Computed values

| crystal | symmetry | theory | formation energy [eV/atom] |
|---|---|---|---|
| trigonal Cu5TeS4 | No. 164 | r2SCAN+rVV10 | -0.24 |